First-principles data

Task: estimate the HSE06+D3 result for C22H14N2 (space group P2_1/c, No. 14) (P = 2 GPa).
Answer: computed bandgap 2.8 eV

Q: What does HSE06 hybrid DFT give for Pd9Fe7 (space group I4/mmm, No. 139) (remark: not the ground state)?
A: The computed bandgap is 0.0 eV.

Task: estimate the HSE06 hybrid DFT result for SnNiCu2O4 (space group P2/m, No. 10) (spiral order, spins rotating in 90° steps) (remark: doubtful: the k-points may have missed a band edge, or a crossing of bands).
Answer: computed bandgap 1.9 eV

Q: What does HSE12s give for Mn2NpGe2 (space group I4/mmm, No. 139) (remark: not the ground state)?
A: The computed bandgap is 0.0 eV.

Q: What does HSE06 hybrid DFT give for In3Ba2SrAsSb2 (space group Amm2)?
A: The computed bandgap is 0.0 eV.

Task: estimate the HSE06 hybrid DFT result for KBe2F5 (space group C2) (+1% uniaxial strain along [001], other dimensions held).
Answer: computed bandgap 9.4 eV

Task: estimate the HSE06 hybrid DFT result for IrBaK2O4 (space group I-4m2, No. 119).
Answer: computed bandgap 2.3 eV

Q: What does HSEsol give for HfSe (space group P6_3/mmc, No. 194)?
A: The computed bandgap is 0.0 eV.

Q: What does TM give for C5H7N11O6 (space group P-1, No. 2)?
A: The computed bandgap is 1.8 eV.

Q: What does HSE06+D3(BJ) give for Sn4S5Se2Te (space group P3m1, No. 156)?
A: The computed bandgap is 0.0 eV.

Q: What does rVV10 give for W2SSe3 (space group Pmm2, No. 25)?
A: The computed bandgap is 0.8 eV.

Task: estimate the HSE06 hybrid DFT result for SrFeRhAs2 (space group F222) (F222 order).
Answer: computed bandgap 0.0 eV

Q: What does DD-r2SCANH give for C4H5N3O2 (space group P1) (-2% uniaxial strain along [010])?
A: The computed bandgap is 5.0 eV.

Task: estimate the GGA-PBEsol result for ZnNiCo2Sc4 (space group R-3m, No. 166) ([1-100] axis strained uniaxially by +1.5%).
Answer: computed bandgap 0.0 eV

Task: estimate the HISS result for Fe6Cu3PdNi2 (space group P4/mmm).
Answer: computed bandgap 0.0 eV

As measured, unstrained HfSiO4 (amorphous) has a band gap of 6.0 eV.
Q: What does DD-RSH-CAM give for HfSiO4 (space group F-43m) (+1.2% uniaxial strain along [110])?
A: The computed bandgap is 9.5 eV.

Task: estimate the PBEsol+DMFT result for Cu2La2S5 (space group P4_2/m, No. 84).
Answer: computed bandgap 0.0 eV

Task: estimate the GGA-PBEsol result for Ba5Bi2OSe (space group P4/mmm) (on the lattice of Ba5Bi2OTe).
Answer: computed bandgap 0.5 eV

When RuO2 (P42/mnm) is measured, the band gap is 0 eV (rutile, metallic, no gap).
Q: What does GGA-PBEsol give for RuO2 (space group P42/mnm)?
A: The computed bandgap is 0.0 eV.

Task: estimate the r2SCAN meta-GGA result for AuAg5Sn6 (space group P-3m1) (on the lattice of AuCu5Sn6).
Answer: computed bandgap 0.0 eV

Q: What does DD-r2SCANH give for SbAlO3 (space group R3m, No. 160)?
A: The computed bandgap is 4.9 eV.

Task: estimate the PBEsol+DMFT result for V2MnBaK2O8 (space group P-3m1, No. 164) (-2% isotropic strain within the (11-20) plane).
Answer: computed bandgap 2.5 eV

Q: What does DD-r2SCANH give for C18H16Cl2N4Pd (space group P-1, No. 2)?
A: The computed bandgap is 5.7 eV.

Q: What does HSE06 hybrid DFT give for Ni2MgSrSi2 (space group P-3m1, No. 164)?
A: The computed bandgap is 0.0 eV.